DFT results

Compound	System	Functional	Remark	Number of unpaired non-4f electrons (q = -3)
cubic Dy2O3	substitutional Ru on the Dy site, site 8a, first coordination shell 6 × O, average site–O distance 2.28 Å	r2SCAN	the spin is unsure	2